Calculated properties

Compound & System & Method & Remark & pre-reaction adsorption energy (negative = energetically favorable) [eV] & Energy of reaction from isolated reactants to product [eV] & ΔE from the isolated reactants to the product at the lowest-energy site found [eV] \\
\hline
α-cristobalite SiO2(101) with a single-silanol surface concentration of 4.9 × 10¹⁴ cm⁻² & reaction O-W(NtBu)2(NMe2)* + H2O → O-W(NtBu)(NHtBu)(NMe2)(OH)* (addition across a double bond; following O-H* + W(NtBu)2(NMe2)2 → O-W(NtBu)2(NMe2)* + HNMe2; the grafted W is bonded to one O of the surface), calculated in a cell of 1.63 square nanometers & rev-vdW-DF2//r2SCAN+rVV10 & not checked against measurements & -0.71 & -0.74 & -0.79 \\